First-principles data

1. bilayer of BiTeI (Te-Bi-I from the bottom) midway between AbC AcB and AbC BaC stacking, registry given bottom first, anions in caps: optB86b-vdW (remark: not checked against measurements; sensitive to the choice of valence shells) energy relative to AbC AcB stacking 20.05 meV per unit cell, interlayer spacing between the facing atomic planes 3.353 Å
2. amorphous In-Ga oxide (In:Ga = 1:1), In atom (bonded to 5 O and 1 H; to 5 O without the defect; 2.14 Å from the defect) at an O vacancy holding one H (charge -1; as H on metal; the missing O was bonded to 3 In and 1 Ga; nearest metals Ga at 1.9 Å, In at 2.4 Å, In at 2.6 Å, In at 2.7 Å and In at 3.1 Å): DFT (r2SCAN) (remark: not checked against measurements; a learned potential made the glass; it may ionize in a larger cell; metals trap two of the electrons, and in HSE06 such forms are almost never as stable as charge +1; includes a lasting rearrangement of the glass; without the cell's charged background, about 0.2 eV higher per unit of positive charge; with the core hole its sign may differ) initial-state In 1s binding-energy shift (relative to its element's mean in the defect-free film) 0.43 eV, initial-state In 1s binding-energy shift (relative to the same atom without the defect) 0.37 eV
3. non-crystalline In-Zn oxide of metal composition In:Zn = 1:3, In atom (with a share of the trapped electrons; neighbours O at 2.12, 2.17, 2.27 and 2.31 Å; nearest metal Zn at 2.85 Å; 1.68 Å from the defect) at an O vacancy (charge 0; the missing O was bonded to 1 In and 3 Zn; nearest metals In at 1.7 Å, Zn at 1.8 Å, Zn at 2.1 Å, Zn at 2.5 Å and In at 3.3 Å): LAK on r2SCAN geometries (remark: such values missed their lab check, which had only other elements; a learned potential made the glass; it may ionize in a larger cell; the sign means little, as η is near 1) quadrupole coupling C_Q of ¹¹⁵In -236 MHz, field-gradient asymmetry η 0.88
4. Pca2_1 Hf0.5Zr0.5O2 (101) slab in vacuum (8 cation layers), polar axis: c, ordering: alternate Hf/Zr planes, surface substitution: O → 2 Cl, count on each face: 1 per 37 Å² cell: r2SCAN+rVV10 (remark: not checked against measurements; includes the effect of the field from its faces' net charge; it may have no barrier to the lower form; only metastable) excess energy per surface area (mean of both faces, relative to the crystal and free HCl and H2O at 0 K) 0.961 J/m², energy relative to the bulk monoclinic (P21/c) phase and free HCl and H2O at 0 K 314.7 meV per cation, energy above the lowest structure found for this film 58 meV per cation
5. reaction Sc(Me-amd)3* → Sc(CH3NC(CH3)NCH2)(Me-amd)2* + H* on Al/Sc-terminated Al3Sc(111) precovered with 6.9 H per nm², 2.03 nm² cell, Me-amd: N,N'-dimethylacetamidinate: r2SCAN+rVV10//rev-vdW-DF2 (remark: the same calculation in rev-vdW-DF2 missed its lab check on clean surfaces' barriers; the layer rearranges into a higher form than its reference, and a lower one may exist; the search may have missed a lower arrangement of the layer; it binds differently on the clean surface) energy of the transition state less that on the clean surface, both relative to the gas 0.98 eV
6. Si-Si bond oxidation in an aqueous medium with HO2⁻ as the oxidant (silicon represented by a Si(SiH3)F2-SiH3 cluster), 6 extra explicit H2O, [etchant] = 1 M, multistep oxidation pathway: r2SCAN-D4/SMD//B3LYP-D4 (remark: this method missed its lab check; no saddle was found, so a constrained structure stands in for it) Gibbs energy of the first transition state relative to the separated reactants (Si-O forms, 25 °C) 21.5 kJ/mol
7. extra Tl atom in fluorosilicate glass (SiOF) with 7% F, charge state q = +1, lowest-energy site per supercell, averaged over supercells: DFT (r2SCAN) (remark: this method missed its lab check; the glass is a bond-switching model) distance from Tl to its nearest atom 2.81 Å
8. Ir(Me-amd)(CO)2 + Si2H6 → Ir(Me-amd)(SiH3)2(CO)2 oxidative addition in the gas phase, Me-amd: N,N'-dimethylacetamidinate: PW6B95-D3(BJ)//ωB97X-D3(BJ) (remark: the same calculation in ωB97M-V missed its lab check on transition metals' reaction enthalpies) reaction enthalpy at 298 K -91.3 kJ/mol
9. reaction MoCp(CO)2(NO)* → MoCp(CO)2* + NO* on Mo(110) precovered with 4.6 NH per nm², 1.75 nm² of surface per periodic cell: harmonic transition-state theory on optB88-vdW//rev-vdW-DF2 (remark: the same calculation in rev-vdW-DF2 missed its lab check on clean surfaces' barriers; an adsorbed state may be short-lived; the saddle has no imaginary mode on a rigid slab; a lower path, on which other bonds change too, may exist; may be too fast, as any rise to the separated fragments isn't counted) log10 of the forward rate constant in s⁻¹ (200 °C) 4.1, log10 of the forward rate constant in s⁻¹ (300 °C) 5.6, log10 of the forward rate constant in s⁻¹ (400 °C) 6.6
10. Pca2_1 HfO2 (101) slab in vacuum (8 cation layers), polarization along c, 2 OH⁻ adsorbed on the positive surface and 2 H⁺ on the negative surface per 36 Å² cell: PBEsol on r2SCAN+rVV10 geometries (remark: not checked against measurements; includes the effect of the field from its faces' net charge; the bare film is only metastable) energy change from the bare film (per pair of charges put on the faces, taking up H2O, negative if favorable) -2.171 eV
11. additional Sn atom dissolved in a-SiC:H (42% H), charge state q = +1, electron chemical potential at midgap, average over the cells' most stable sites: PBEsol on r2SCAN geometries (remark: not checked against measurements; the glass is a bond-switching model) solution energy (against bulk Sn) 2.92 eV, solution energy (against a free Sn atom) -0.64 eV
12. the aqueous cleavage of the Si-N bond of Si(OH)3-NHSiH3 (a cluster model of silicon nitride) by acid hydrolysis with H3O⁺, no further explicit waters, etchant at 1 mol/L, associative path: DLPNO-CCSD(T)/CBS//B3LYP-D4 plus ωB97M-V/SMD solvation (remark: this method missed its lab check; with so few waters the separated reactants lie too high, so the etchant seems too reactive) Gibbs energy of the reactant complex relative to the separated reactants (25 °C) -29.6 kJ/mol, Gibbs energy of the intermediate relative to the separated reactants (adduct, 25 °C) -25.0 kJ/mol, Gibbs energy of the second transition state relative to the separated reactants (Si-N breaks, 25 °C) 27.4 kJ/mol, Gibbs energy of the product complex relative to the separated reactants (25 °C) -89.0 kJ/mol